First-principles data

compound & symmetry & theory & elastic constant C33 [GPa] & elastic constant C44 [GPa] & elastic constant C66 [GPa] \\
\hline
iron(III) oxychloride (FeOCl) & #59 & r²SCANh & 15.4 & 5.9 & 58.4 \\